Q: What does r2SCAN meta-GGA give for SmCuGa3 (space group No. 107)?
A: The reflectivity (450 nm) is 58 %, the reflectivity (550 nm) is 61 %, the reflectivity (633 nm) is 59 % and the reflectivity (650 nm) is 57 %.

Q: What does r2SCAN meta-GGA give for Mg15Ga (space group No. 187)?
A: The reflectivity (450 nm) is 90 %, the reflectivity (550 nm) is 90 %, the reflectivity (633 nm) is 90 % and the reflectivity (650 nm) is 90 %.

Task: estimate the r2SCAN meta-GGA result for La2Rh3AuGe4 (space group No. 115).
Answer: reflectivity (450 nm) 43 %, reflectivity (550 nm) 43 %, reflectivity (633 nm) 49 % and reflectivity (650 nm) 50 %

Task: estimate the r2SCAN meta-GGA result for ordered Hf0.5Zr0.5Ga (space group No. 38).
Answer: reflectivity (450 nm) 40 %, reflectivity (550 nm) 43 %, reflectivity (633 nm) 47 % and reflectivity (650 nm) 46 %

Q: What does r2SCAN meta-GGA give for Ba2Pd3PtIn4 (space group No. 115)?
A: The reflectivity (450 nm) is 42 %, the reflectivity (550 nm) is 67 %, the reflectivity (633 nm) is 67 % and the reflectivity (650 nm) is 67 %.

Task: estimate the r2SCAN meta-GGA result for Sm3InN (space group No. 221).
Answer: reflectivity (450 nm) 51 %, reflectivity (550 nm) 54 %, reflectivity (633 nm) 60 % and reflectivity (650 nm) 58 %

Q: What does r2SCAN meta-GGA give for Y2IrGa (space group No. 123)?
A: The reflectivity (450 nm) is 47 %, the reflectivity (550 nm) is 47 %, the reflectivity (633 nm) is 47 % and the reflectivity (650 nm) is 48 %.

Q: What does r2SCAN+U give for Ba2CaFeO6 (space group No. 225)?
A: The reflectivity (450 nm) is 34 %, the reflectivity (550 nm) is 27 %, the reflectivity (633 nm) is 19 % and the reflectivity (650 nm) is 18 %.

Q: What does r2SCAN meta-GGA give for LaAlSi (space group I-4m2)?
A: The reflectivity (450 nm) is 45 %, the reflectivity (550 nm) is 48 %, the reflectivity (633 nm) is 50 % and the reflectivity (650 nm) is 52 %.

Q: What does r2SCAN meta-GGA give for Ti2CuSn (space group No. 123)?
A: The reflectivity (450 nm) is 48 %, the reflectivity (550 nm) is 48 %, the reflectivity (633 nm) is 50 % and the reflectivity (650 nm) is 50 %.

Q: What does r2SCAN meta-GGA give for SrRu4Sb12 (space group No. 204)?
A: The reflectivity (450 nm) is 55 %, the reflectivity (550 nm) is 51 %, the reflectivity (633 nm) is 49 % and the reflectivity (650 nm) is 48 %.

Q: What does r2SCAN meta-GGA give for ZrPt2Al4 (space group Pnma)?
A: The reflectivity (450 nm) is 49 %, the reflectivity (550 nm) is 50 %, the reflectivity (633 nm) is 50 % and the reflectivity (650 nm) is 51 %.

Task: estimate the r2SCAN meta-GGA result for Ti2RhGa (space group No. 123).
Answer: reflectivity (450 nm) 50 %, reflectivity (550 nm) 55 %, reflectivity (633 nm) 55 % and reflectivity (650 nm) 56 %

Q: What does r2SCAN meta-GGA give for TmFe2Si2 (space group No. 139)?
A: The reflectivity (450 nm) is 39 %, the reflectivity (550 nm) is 46 %, the reflectivity (633 nm) is 48 % and the reflectivity (650 nm) is 48 %.

Task: estimate the r2SCAN meta-GGA result for rocksalt YSe (space group No. 225).
Answer: reflectivity (450 nm) 21 %, reflectivity (550 nm) 61 %, reflectivity (633 nm) 78 % and reflectivity (650 nm) 80 %

Q: What does r2SCAN meta-GGA give for Zr6Ru5Ir (space group No. 71)?
A: The reflectivity (450 nm) is 47 %, the reflectivity (550 nm) is 47 %, the reflectivity (633 nm) is 52 % and the reflectivity (650 nm) is 53 %.